triclinic Sc2GaBN4 (space group P1, no. 1) by r²SCAN → mean nearest-neighbour (NN) distance of boron for a coordination number of 6 2.330 Å